Computed values

- RaF2 (Fm-3m): DFT-HSE06 calculated bandgap energy 7.9 eV
- LuSn2 (Cmcm): anisotropic Eliashberg theory in PBEsol critical temperature within the anisotropic Migdal–Eliashberg formalism 0.3 K
- AgAsS (Pnma): r²SCAN+D4 minimum VB1–VB2 splitting over states near the VBM 0.31 eV, smallest principal effective mass of holes 0.11 m_0, largest principal effective mass of holes 1.08 m_0, energy separation between the highest and second-highest valence bands at the VBM k-point 0.43 eV, heavier-carrier mean m* 0.29 m_0, contrast between electron and hole directions 1.1
- SnWO4 (Cc): DFT-r2SCAN calculated bandgap energy 1.2 eV [expt.: SnWO4 (β, P213): band gap = 2.7 eV (approximate)]